At the r2SCAN+U level, Cu2NiGeO4 (space group #10) shows a total magnetic moment per atom of 0.00 μB/atom.